Formula  Space group  Case  Method  Result
Ni2 Pr1  Fd-3m, no. 227  -  r²SCAN  plasma energy in r2SCAN 3.38 eV; resistivity at 300 K of a square wire 8 nm wide in r2SCAN 36.1 μΩ cm; phonon-limited resistivity at 77 K by Ziman's formula in r2SCAN 4.31 μΩ cm; Drude lifetime of the electrons at 300 K in r2SCAN 18.9 fs; rise of the phonon-limited resistivity with temperature at 300 K in r2SCAN 0.350 % per K; ratio of the highest to the lowest resistivity by direction in r2SCAN 1.00
La2 O7 Ti2  P2$_{1}$, no. 4  temperature: 300  HSE06  lattice thermal conductivity along c at 300 K by the Boltzmann equation in HSE06 1.08 W/(m K)